formula	space group	theory	result	experiment
trigonal Cs₂Ge₃In₆Te₁₄	P-3m1, No. 164	r²SCAN+rVV10	energy above hull 0.0 meV/atom; cohesive energy 3.09 eV/atom; density 5.22 g/cm³; formation energy with spin-orbit coupling -0.497 eV/atom	density = 5.3 g/cm³ (trigonal, X-ray density)
triclinic CaO₆VY₂	P1, No. 1	r²SCAN+U	formation energy -3.4 eV per atom	-
triclinic C₆H₉N₅Pd	P-1, No. 2	r²SCAN+rVV10	electrons per atom (filled shells, Pd 4d) 8.7; band centre from the valence band top (filled shells, Pd 4d) -2.31 eV; electrons per atom (filled shells, C 2p) 2.6; band centre from the valence band top (filled shells, C 2p) -4.82 eV; electrons per atom (filled shells, N 2p) 3.8; band centre from the valence band top (filled shells, N 2p) -4.25 eV	-
trigonal Cl₆HgRbSb	P312, No. 149	r²SCAN+rVV10	electron mass (in the ab plane) 1.1 m_e; electron mass (along c) 1.1 m_e	-
C16H18N4Na2O12V2	P-1	r²SCAN+rVV10	elastic constant (C11) 24.5 GPa; elastic constant (C12) 21.5 GPa; elastic constant (C13) 7.9 GPa; elastic constant (C22) 41.1 GPa; elastic constant (C23) 9.2 GPa; elastic constant (C33) 28.3 GPa	-
orthorhombic Cr₂MnMoO₈	Cmmm, No. 65	HSE06	sizes of the largest moments within atomic spheres (Mn) 2.75 μB; sizes of the largest moments within atomic spheres (Cr) 2.34 μB; sizes of the largest moments within atomic spheres (Mo) 0.12 μB	-
CaMg2	Fd-3m	r2SCAN	nearest neighbours (Mg–Mg) 3.11 Å; nearest neighbours (Ca–Mg) 3.64 Å	-
tetragonal Cl₈LaTl₅	I-4, No. 82	r²SCAN+rVV10	distance to the next valence band 0.00 eV	-
WMo2	P-1	r2SCAN	formation energy 0.0 eV per atom	-
monoclinic Br₂CeCs₂I₄	C2/m, No. 12	r²SCAN+rVV10 shifted to the HSE06 gap	calculated onset above band gap 0.36 eV; onset of direct absorption at 10 per μm 2.56 eV; direct absorption at 589 nm 0.00 per μm; efficiency of an ideal solar cell 0.5 μm thick by direct absorption 15.1 %	-
orthorhombic S₂Se₂TaTl₃	Fmm2, No. 42	r2SCAN	r2SCAN gap without the coupling 2.24 eV	-
LaOsGeSi	P21/m	r2SCAN	mean interband ε2 from 800 to 2500 nm 19	-
triclinic Cu₇O₁₆Y₄	P-1, No. 2	r2SCAN	energy above hull 57 meV/atom; cohesive energy 5.16 eV/atom; density 5.85 g/cm³	-
orthorhombic BPd₄Pt₂	Fddd, No. 70	r2SCAN	states at Fermi level with spin-orbit coupling 0.75 per eV per atom	-
monoclinic Cl₂CrH₁₂IN₄	C2/m, No. 12	HSE06	sizes of the largest moments within atomic spheres (Cr) 2.56 μB	-
4H-Ag	P63/mmc	r2SCAN	colour CIELAB (L*) 98; colour CIELAB (a*) 0.00; colour CIELAB (b*) 2; colour CIELAB (C*) 2	-